{"compound": "LiOH", "space_group": "Ama2", "method": "AM05", "calculated band gap [eV]": 4.36}
{"compound": "Ba3In2As4", "space_group": "C2/m", "method": "SG4", "density of states within about 0.4 eV of the Fermi level [states/eV per atom]": 0.112}
{"compound": "PtSTe", "space_group": "C2/m", "system": "neutral S-on-Pt antisite, 36-atom cell, from the pure elements", "method": "rev-vdW-DF2", "remark": "doubtful: it includes the strain energy of another functional's geometry", "formation energy [eV]": 1.53}
{"compound": "BaSrTa2N2O4", "space_group": "Cm", "method": "DFT-PBEsol", "remark": "doubtful: the cell and its end members may not have kept one structure", "energy of mixing from SrTaNO2 and BaTaNO2 in the Ima2 structure [meV/atom]": 8.677}
{"compound": "MgAu5Bi", "space_group": "P4/mmm", "system": "neutral Vac_Au center (10-fold site), 28-atom host supercell, chemical potentials taken from the elemental phases", "method": "DFT-PBEsol", "formation energy [eV]": 0.87}
{"compound": "AgAuCuSn", "space_group": "P2_1/m", "system": "(100) face, film thickness 10.2 Å", "method": "r²SCAN+SOC", "remark": "doubtful", "density of states within about 0.2 eV of the Fermi level [states/eV per atom]": 0.393}
{"compound": "scheelite-type LiBiF4", "system": "(101) face, film thickness 4.8 Å", "method": "DFT-PBEsol", "ionization energy [eV]": 7.19}
{"compound": "Fe4Co5", "space_group": "I4/mmm", "method": "PET-OMat-S (machine-learned potential)", "lowest optical phonon at the zone centre (negative if imaginary) [cm⁻¹]": 99.05}